DFT results

formula, symmetry, case, functional, V/N [Å3/atom]
AlGaSSe2, "Imm2, no. 44", superlattice with 1/1 periodicity, r2SCAN, 27.4
Sc2GaS, P63/mmc, -, PBEsol, 18.8